Formula, System, Theory, Remark, Result
"rearranged form of fluorinated α-Al2O3(1-102), with terminal F and bridging F, after adsorbing 4.9 HF per nm²", 1.22 nm² supercell, r2SCAN+rVV10, "a rebuilt layer, which a real surface needn't reach", "initial mean Bader charge on lifted surface O with 2 bonds to added H -1.71 e; Bader charge after modification (mean), lifted surface O bonded to 2 added H -1.31 e; average length of the intact O–Al back bonds before surface modification (lifted surface O bonded to 2 added H) 1.798 angstrom; mean bond length after surface treatment for the retained back bonds to aluminum of a lifted surface oxygen atom binding 2 added H 1.899 angstrom"
"iridium (100) surface, bare before adsorption, with 3.4 × 10¹⁴ Br atoms/cm² adsorbed", 1.18 nm² supercell, r2SCAN+rVV10, -, "avg. Bader partial charge prior to modification, surface Ir binding 1 added Br -0.06 e; mean Bader charge of surface Ir bonded to 1 added Br, after modification 0.04 e; average initial length of the Ir–Ir back bonds left unbroken by the modification, for surface Ir atoms that bond to 1 added Br 2.673 angstrom; mean bond distance from surface Ir carrying 1 added Br to its back-bonded Ir neighbours, intact bonds, after modification 2.696 angstrom"
"initially bare tetragonal SrTiO3(001), TiO2-ended, after replacing 5.0 O per nm² by S", 1.21 nm² supercell, r2SCAN+rVV10, "a rebuilt layer, which a real surface needn't reach", "avg. Bader partial charge prior to modification, surface Ti binding 1 added S 2.30 e; mean Bader charge of surface Ti bonded to 1 added S, after modification 2.20 e; initial mean bond distance to back-bonded O neighbours, intact bonds, for surface Ti that takes up 1 added S 1.929 angstrom; mean bond distance from surface Ti carrying 1 added S to its back-bonded O neighbours, intact bonds, after modification 1.891 angstrom"
"Ge(110), each top Ge atom capped by one H, after adsorption of 4.4 HCl nm⁻²", 1.36 nm² supercell, r2SCAN+rVV10, "a rebuilt layer, which a real surface needn't reach", "avg. Bader partial charge prior to modification, surface Ge binding 1 added H 0.00 e; mean Bader charge of surface Ge bonded to 1 added H, after modification 0.31 e; average initial length of the Ge–Ge back bonds left unbroken by the modification, for surface Ge atoms that bond to 1 added H 2.447 angstrom; mean bond distance from surface Ge carrying 1 added H to its back-bonded Ge neighbours, intact bonds, after modification 2.426 angstrom"
"hydroxylated monoclinic ZrO₂(001) with a bridging OH coverage of 7.5 per nm², in which 7.5 OH per nm² have been replaced by Br", 1.07 nm² supercell, r2SCAN+rVV10, -, "avg. Bader partial charge prior to modification, surface Zr binding 2 added Br 2.66 e; mean Bader charge of surface Zr bonded to 2 added Br, after modification 2.56 e; initial mean bond distance to back-bonded O neighbours, intact bonds, for surface Zr that takes up 2 added Br 2.161 angstrom; mean bond distance from surface Zr carrying 2 added Br to its back-bonded O neighbours, intact bonds, after modification 2.097 angstrom"
"GaN(10-10), with one OH on each top Ga and one H on each top N, after adsorbing 6.1 HF per nm²", 0.99 nm² cell, r2SCAN+rVV10, "a rebuilt layer, which a real surface needn't reach", "avg. Bader partial charge prior to modification, surface Ga binding 2 added F 1.75 e; mean Bader charge of surface Ga bonded to 2 added F, after modification 1.86 e; initial mean bond distance to back-bonded N neighbours, intact bonds, for surface Ga that takes up 2 added F 1.946 angstrom; mean bond distance from surface Ga carrying 2 added F to its back-bonded N neighbours, intact bonds, after modification 1.982 angstrom"
"rhodium (111) surface, bare before adsorption, with 16.1 × 10¹⁴ S atoms/cm² adsorbed", 0.75 nm² supercell, r2SCAN+rVV10, "a rebuilt layer, which a real surface needn't reach; r2SCAN+rVV10's magnetism here may be an artefact", "avg. Bader partial charge prior to modification, surface Rh binding 1 added S 0.05 e; mean Bader charge of surface Rh bonded to 1 added S, after modification 0.06 e; average initial length of the Rh–Rh back bonds left unbroken by the modification, for surface Rh atoms that bond to 1 added S 2.675 angstrom; mean bond distance from surface Rh carrying 1 added S to its back-bonded Rh neighbours, intact bonds, after modification 2.713 angstrom"